Calculated properties

Compound  Symmetry  Case  Method  Remark  Surface energy [J/m2]
MgSnSb2  I-42d  (110) surface  r2SCAN+rVV10  -  0.61
La6Cu5Sb8  P2221  (111) surface  DFT (r2SCAN)  -  0.97
Li2CaAl2O2N2(1 2 0) surface  P42/m  -  DFT (r2SCAN)  -  1.17
Rb2ZnSiH6(10-11) surface  P63mc  -  DFT (r2SCAN)  -  0.14
MgNi2O3(0 1 0) surface  Immm  -  DFT (r2SCAN)  -  1.14
LiBTeO5(0 1 0) surface  Cc  -  DFT (r2SCAN)  perhaps lowered by a distortion  1.04
K4Cu3NiS5(1 0 0) surface  Pm  -  DFT (r2SCAN)  -  0.20
Pb4PtIr3O14  R-3m  (10-11) surface  DFT (r2SCAN)  -  1.11